Compound & Symmetry & Case & Method & Remark & Result \\
\hline
Ti$_{6}$CN$_{2}$(001) surface & P4$_{2}$/mnm & film thickness 13.7 Å & mBEEF & - & mean density of states in a window of roughly ±0.2 eV centred on E$_{F}$ 0.686 states/eV per atom \\
LiPbBr$_{3}$ & P2$_{1}$/m & substitutional Zn on the Li site, 1 of 6 replaced & r2SCAN & - & energy of substitution 3.51 eV \\
Hf$_{3}$Ti$_{2}$Ge$_{3}$ & P6$_{3}$/mcm & substitutional Sn on the Ge site, 1 of 12 replaced & r²SCAN+SOC & - & mean density of states in a window of roughly ±0.4 eV centred on E$_{F}$ 0.537 states/eV per atom \\
FeRh$_{4}$AuGa$_{2}$ & P4/mmm & neutral Fe antisite on the Au site, 32 atoms per supercell & r2SCAN & - & mean density of states in a window of roughly ±0.4 eV centred on E$_{F}$ 0.524 states/eV per atom; spin polarization ratio near the Fermi energy -15.54 %; total magnetic moment per cell 23.05 μ_B; maximum site-projected spin moment 3.402 μ_B \\
GeSb$_{2}$Te$_{4}$ & - & 2D sheet & LDA & doubtful & valence band maximum below the vacuum level 5.33 eV \\
Sr$_{2}$CaWN$_{4}$ & Pmn2$_{1}$ & substitutional Ta on the W site, 1 of 4 replaced & vdW-DF-C09 & doubtful: it includes the strain energy of another functional's geometry & energy of substitution 0.54 eV \\
Y$_{2}$TaPd$_{9}$ & P4/mmm & - & r2SCAN & - & cell length a 4.036 Å; lattice constant c 12.12 Å \\
SnTe(10$\bar{1}$0) surface & P6$_{3}$/mmc & film thickness 11.2 Å & MACE-MPA-0 (machine-learned potential) & - & surface formation energy 0.23 J m-2 \\